At the TASK level, Li$_\text{i}^{0}$ in ordered Cs$_{1.5}$Na$_{1.5}$As in R$\bar{3}$m (calculated in a cell of 32 atoms) shows a computed largest spacing between adjacent energy levels near the Fermi level of 1.393 eV and a computed HOMO-LUMO energy gap ΔE$_{HL}$ of 0.000 eV.

At the WC level, Li2AgAsSe2S2 in Fmm2 shows a computed energy gap of 0.94 eV.